- H2O2(ads) → OOH(ads) + H(ads) on Rh(111) with 1.3 nm⁻² of preadsorbed hexafluoroacetylacetonate, 1.57 nm² cell, hfac: hexafluoroacetylacetonate: harmonic transition-state theory on RPBE//rev-vdW-DF2 (remark: an adsorbed state may be short-lived; only an estimate, as no saddle converged; may be too fast, as any rise to the separated fragments isn't counted; a reactant or product has no intact minimum) log10 of the forward rate constant in s⁻¹ (200 °C) 2.5, log10 of the forward rate constant in s⁻¹ (300 °C) 4.1, log10 of the forward rate constant in s⁻¹ (400 °C) 5.3
- the reaction CH3CH(CH3)OH* → CH3CH(CH3)O* + H* on Ru(0001) precovered with 1.3 hfac per nm², 1.59 nm² cell, hfac: hexafluoroacetylacetonate: harmonic transition-state theory on RPBE//rev-vdW-DF2 (remark: the barrier may be too high, as the path starts above the reactants' lowest state; may be too fast, as any rise to the separated fragments isn't counted) log10 of the forward rate constant in s⁻¹ (200 °C) 3.1, log10 of the forward rate constant in s⁻¹ (300 °C) 4.9, log10 of the forward rate constant in s⁻¹ (400 °C) 6.1